Simulation summary

With DD-r²SCAN, we obtain for a Rh-on-Hf substitution in monoclinic HfO2 (spin state with total moment 1 μB for defect charge -2 and 0 μB for defect charge -3, metastable form of the defect at charge -2) (remark: the host also self-traps holes; such values missed their lab check) a luminescence band width at 0 K for capture of a hole by the defect with charge -3 of 0.49 eV.
Calculations on an O atom (bonded to 2 Ga and 2 Zn; to 2 Ga and 1 Zn without the defect; 2.51 Å from the defect) at an O vacancy holding one H (charge -1; as H on metal; the missing O was bonded to 1 In, 1 Ga and 1 Zn; nearest metals In at 1.5 Å, Ga at 1.7 Å, Zn at 1.9 Å, Zn at 3.4 Å and Zn at 3.4 Å) in low-density non-crystalline InGaZnO4 (mass density 5.24 g/cm³) with HSE06 on r²SCAN geometries (remark: such values missed their lab check; a learned potential made the glass; metals trap two of the electrons, and in HSE06 such forms are almost never as stable as charge +1) yield an electric quadrupole coupling constant C_Q of the O-17 nucleus of 4.94 MHz.